{"compound": "Mg3BN3", "space_group": "P4/mmm", "method": "DFT (PBEsol)", "remark": "without LO-TO splitting", "highest zone-center phonon frequency [cm⁻¹]": 1741}
{"compound": "Ag5Cu3", "space_group": "P4/mmm", "system": "uniaxial strain ∥ [110]: +0.75%", "method": "DFT (PBEsol)", "remark": "without LO-TO splitting", "highest zone-center phonon frequency [cm⁻¹]": 229}
{"compound": "Y5AlN6", "space_group": "Cmmm", "method": "DFT (PBEsol)", "remark": "without LO-TO splitting", "highest zone-center phonon frequency [cm⁻¹]": 580}
{"compound": "NaLiCuPS4", "space_group": "I-4", "system": "+0.8% equibiaxial strain in (001)", "method": "r2SCAN meta-GGA", "remark": "without LO-TO splitting", "highest zone-center phonon frequency [cm⁻¹]": 522}